First-principles data

Q: What does PBEsol give for TiPtSi (P-62m)?
A: The minimum optical phonon frequency ω<sub>min</sub> at the Γ point (imaginary modes negative) is 71.96 cm⁻¹.

Task: estimate the r2SCAN+D3(BJ) result for monoclinic Br<sub>2</sub>H<sub>3</sub>ISe<sub>3</sub>Th<sub>3</sub> (Cm).
Answer: minimum optical phonon frequency ω<sub>min</sub> at the Γ point (imaginary modes negative) 59.39 cm⁻¹